Simulation summary

KTaO3/BaTiO3 on BaTiO3(001) / a dielectric-dependent hybrid + spin-orbit coupling / valence band discontinuity ΔEv (positive if higher in KTaO3): -0.413 eV / theoretical band gap of KTaO3: 3.77 eV / theoretical band gap of BaTiO3: 3.19 eV
cubic TiN(100) on a cubic SnTe(100) substrate / r2SCAN+rVV10 (remark: this method failed a lab check: work of separation) / work of separation W_sep: 0.704 J m⁻²
P-6m2 NbN(10-10) on F-43m AlAs(110) / r2SCAN+rVV10 (remark: this method failed a lab check: work of separation) / work of separation W_sep: 1.03 J m⁻²
α-Al(110) on a hexagonal ZrB2(10-11) substrate, coincidence cell 2 / r2SCAN+rVV10 / work of separation W_sep: 2.62 J m⁻² / shortest nearest-neighbour distance across the interface: 2.17 angstrom / contact potential difference V_CPD: -0.163 eV
orthorhombic perovskite BaTiO3(100) on a cubic CaS(100) substrate, coincidence cell 2 / r2SCAN+rVV10 / work of separation W_sep: 0.725 J m⁻² / shortest nearest-neighbour distance across the interface: 2.40 angstrom / interfacial dipole: 0.470 eV
Hf3Si2 (hafnium silicide) [P4/mbm, no. 127] / r²SCAN / ΔEf: -0.84 eV/atom
Im-3m Nb(110) on P6222 NbSi2(10-10) / r2SCAN+rVV10 / work of separation W_sep: 4.66 J m⁻² / shortest nearest-neighbour distance across the interface: 2.51 angstrom / contact potential difference V_CPD: 0.182 eV
Fm-3m Al(110) on Pnma PrScO3(100) / r2SCAN+rVV10 (remark: this method failed a lab check: work of separation) / work of separation W_sep: 1.76 J m⁻²
monoclinic As2Se3(010) with a B1 MgO(100) overlayer / r2SCAN+rVV10 with HSE06 band edges / valence band discontinuity ΔEv (positive if higher in MgO): -0.778 eV / conduction band discontinuity ΔEc (positive if higher in MgO): 3.95 eV
α-Al(100) on a NaCl-type HoAs(100) substrate / r2SCAN+rVV10 / work of separation W_sep: 1.12 J m⁻² / shortest nearest-neighbour distance across the interface: 2.55 angstrom / contact potential difference V_CPD: 0.216 eV
Fm-3m TiN(100) on Pnnm CuSe2(101), fit 2 / r2SCAN+rVV10 / work of separation W_sep: 1.43 J m⁻² / shortest nearest-neighbour distance across the interface: 2.61 angstrom / contact potential difference V_CPD: -2.44 eV
C2/c Y2MoO6(100) on Pbca PdS2(001) / r2SCAN+rVV10 / work of separation W_sep: 0.420 J m⁻² / shortest nearest-neighbour distance across the interface: 2.83 angstrom / interfacial dipole: 0.238 eV